Simulation summary

[PBEsol] spinel cadmium thioaluminate: density = 3.630 g/cm³, mean distance to the nearest neighbour = 2.433 Å, lattice constant a = 10.25 Å, mean distance from the Cd site to its 4 nearest neighbours = 2.472 Å [experiment: density 3.65 g/cm³ (spinel, high-pressure phase, made at 4.5 GPa and 400 C, X-ray density), a = 10.24 Å (spinel, high-pressure phase made at 4.5 GPa and 400 C)]
[r²SCAN] GeSi3C in Cm, no. 8, +3% biaxial strain in the (001) plane: density of states within about 0.2 eV of the Fermi level = 0.032 states/eV per atom